Computed values

Ta3GaC2 in P63/mmc / r2SCAN, intrinsic part, bands filled at 300 K / spin Hall conductivity in r2SCAN with the spin along its own flow: 267 ħ/e S/cm / spin Hall conductivity in r2SCAN: -555 ħ/e S/cm